With DFT-PBEsol, we obtain for CuAlGe (copper aluminum germanide) (#216) an energy of formation of -0.1 eV per atom.